DFT results

Q: What does r2SCAN+rVV10 give for CuSn$_{3}$O$_{4}$ (Amm2)?
A: The cell volume per atom is 16.9 Å^3/atom.

Q: What does MACE-MPA-0 (machine-learned potential) give for PdNa$_{2}$Se$_{2}$ (Cmc2$_{1}$)?
A: The cell volume per atom is 23.4 Å^3/atom.

Task: estimate the MEAM (force field) result for Cu$_{2}$Co$_{3}$ (R$\bar{3}$m).
Answer: cell volume per atom 11.5 Å^3/atom

Task: estimate the DFT-r2SCAN result for V$_{2}$Ti$_{3}$N$_{4}$ (C2/m).
Answer: cell volume per atom 10.0 Å^3/atom